HSE06 hybrid DFT gives arsenic incorporated on the germanium sublattice adjacent to the germanium vacancy (As_Ge–V_Ge) in argutite (GeO₂) (charge -2, spin 1/2, about C1 symmetry, nucleus: As with 6 O at 1.71 to 1.93 Å, part of the defect, 4.41 Å from the atom with the most spin) (remark: the isotropic part lacks core polarization; in a test radical the isotropic part was over 25% off the all-electron value) an A_iso(⁷⁵As) of -0.47 MHz and an axial component T of the As-75 hyperfine tensor (A∥ = a_iso + 2T) of 0.14 MHz.